DFT (r2SCAN) gives rhombohedral Sc4IrPd2 in R-3m, rhombohedral a bulk modulus K of 104 GPa. DFT (r2SCAN) predicts that orthorhombic Er6Ni2Ga in Immm, orthorhombic has a bulk modulus K of 66 GPa. DFT (r2SCAN) predicts that Ta5Mo4Fe in P4/mmm has a bulk modulus K of 232 GPa. DFT (r2SCAN) gives Y2Ir4GaGe3 in P-4m2 a bulk modulus K of 173 GPa. r2SCAN+U gives Ag2NiF5 in Pbam a bulk modulus K of 75 GPa. DFT (r2SCAN) predicts that tetragonal CaMg3GeN4 in I4_1/a, tetragonal has a bulk modulus K of 116 GPa. DFT (r2SCAN) predicts that tetragonal Ti4TaPt5 in P4/mmm, tetragonal has a bulk modulus K of 221 GPa. r2SCAN+rVV10 gives orthorhombic BaSr2Pd in Cmcm, orthorhombic a bulk modulus K of 17 GPa. DFT (r2SCAN) predicts that rhombohedral Mg6Cu7 in R-3m, rhombohedral has a bulk modulus K of 84 GPa. DFT (r2SCAN) gives orthorhombic SrCaTi2O6 in Pmc2_1, orthorhombic a bulk modulus K of 157 GPa. DFT (r2SCAN) predicts that hexagonal BaC8 in P6/mmm, hexagonal has a bulk modulus K of 141 GPa. DFT (r2SCAN) predicts that monoclinic Zr3ZnAl3 in C2/m, monoclinic has a bulk modulus K of 112 GPa. DFT (r2SCAN) predicts that hexagonal Ti10Si3As3 in P-62m, hexagonal has a bulk modulus K of 142 GPa. DFT (r2SCAN) gives triclinic NbTeO5 in P1, triclinic a bulk modulus K of 111 GPa. DFT (r2SCAN) predicts that tetragonal VFeAu in I4mm, tetragonal has a bulk modulus K of 147 GPa. DFT (r2SCAN) gives rhombohedral Sc4Ni2RhIn in R-3m, rhombohedral a bulk modulus K of 107 GPa.